Compound	Symmetry	Case	Theory	Remark	Formation energy [eV]
Ge2Bi2S2Te3	R3m	neutral Te vacancy (next to 3 Ge), 36-atom cell, from the pure elements	r²SCAN	doubtful: it includes the strain energy of another functional's geometry	2.40
cubic Fe4WZn	F-43m	neutral Fe vacancy, supercell size: 24 atoms, reference: pure elements	PET-OMat-S (machine-learned potential)	-	1.38
rhombohedral MoS7SeTa3	R3m	neutral Se on the Ta site (site 3 of 3), supercell size: 36 atoms, reference: pure elements	rVV10	-	4.33
orthorhombic CoCs2Pd2S4	Fmmm	neutral Cs vacancy, supercell size: 36 atoms, reference: pure elements	PET-OMat-S (machine-learned potential)	-	2.09
Ba4Ag3Cu	Pmm2	neutral C interstitial, 32-atom cell, from the pure elements	r²SCAN	-	1.40
monoclinic Ag7Al5Y	C2	neutral Al on the Ag site (next to 5 Ag, 5 Al and 2 Y), supercell size: 26 atoms, reference: pure elements	TM	doubtful: it includes the strain energy of another functional's geometry	0.22
TaIr2Ga	P4/mmm	neutral H interstitial, 32-atom cell, from the pure elements	r²SCAN	-	0.20
Sr2Au4AgGa3	C222	neutral Ag-on-Au antisite (site 1 of 3), 30-atom cell, from the pure elements	GGA-PBEsol	-	0.54
monoclinic Hg6SSe5	Cm	neutral Hg vacancy (site 2 of 6), supercell size: 24 atoms, reference: pure elements	mBEEF	doubtful: it includes the strain energy of another functional's geometry	1.84
tetragonal Al2CoTi2	I4mm	neutral Ti on the Co site, supercell size: 25 atoms, reference: pure elements	LDA	doubtful: it includes the strain energy of another functional's geometry	1.44
rhombohedral CrMo7	R-3m	neutral Mo vacancy (site 1 of 3), 32-atom host supercell, Cr-rich regime	SevenNet-l3i5 (machine-learned potential)	-	3.08
double perovskite Ba2MoNiO6	Fm-3m	neutral Ni-on-Mo antisite, 40-atom cell, from the pure elements	optPBE-vdW	not the ground state; doubtful: it includes the strain energy of another functional's geometry	7.60